Calculated properties

aluminum monoxycarbide (P-4m2) by r2SCAN -> length of lattice vector a 3.274 angstrom, lattice parameter c 4.140 angstrom